Compound & Symmetry & System & Theory & Calculated minimum direct band gap [eV] & lab value \\
\hline
Pb2AlNbO6 & Fm-3m & on the lattice of Ba2AlNbO6 & DSH & 4.875 & - \\
yttrium chloride (YCl$_{3}$) & Pmmn & - & r2SCAN & 4.204 & - \\
lithium hafnium fluoride (Li$_{2}$HfF$_{6}$) & P$\bar{3}$1m & - & PBEsol & 7.693 & - \\
NaTaO3 & Fd-3m & - & HSE06@PBE & 4.623 & NaTaO3 (perovskite, Pnma): band gap = 3.96 eV \\